Calculated properties

With DFT-r2SCAN, we obtain for HfNbSnB (space group P-3m1) an average QTAIM charge of Hf of 1.54 e, an average QTAIM charge of Nb of 1.15 e, an average QTAIM charge of Sn of -0.78 e and an average QTAIM charge of B of -1.91 e. With DFT-r2SCAN, we obtain for Fe₈NbW₃ (space group P3m1, no. 156) an average QTAIM charge of Nb of 1.04 e, an average QTAIM charge of W of 0.12 e and an average QTAIM charge of Fe of -0.17 e. With r²SCAN+U, we obtain for FeU3(PO4)6 (space group R3) an average QTAIM charge of Fe of 2.14 e, an average QTAIM charge of U of 3.07 e, an average QTAIM charge of P of 3.90 e and an average QTAIM charge of O of -1.45 e. With DFT-r2SCAN, we obtain for AuLa₄O₇ (space group C2/m, no. 12) an average QTAIM charge of La of 2.11 e, an average QTAIM charge of Au of 0.67 e and an average QTAIM charge of O of -1.30 e. Calculations on Ac3RuO6(BO3) (space group P63) with DFT-r2SCAN yield an average QTAIM charge of Ac of 2.35 e, an average QTAIM charge of Ru of 2.22 e, an average QTAIM charge of B of 2.39 e and an average QTAIM charge of O of -1.30 e. Calculations on Cs₂F₆LiNi (space group C2/m, no. 12) with r²SCAN+U yield an average QTAIM charge of Cs of 0.93 e, an average QTAIM charge of Li of 0.91 e, an average QTAIM charge of Ni of 1.70 e and an average QTAIM charge of F of -0.75 e. With r²SCAN+rVV10, we obtain for Ba₆PdSb₂ (space group P6̄2m, no. 189) an average QTAIM charge of Ba of 1.00 e, an average QTAIM charge of Pd of -2.15 e and an average QTAIM charge of Sb of -1.92 e. With DFT-r2SCAN, we obtain for ScHf2Zr8 (space group P-1) an average QTAIM charge of Sc of 1.19 e, an average QTAIM charge of Hf of -0.89 e and an average QTAIM charge of Zr of 0.07 e.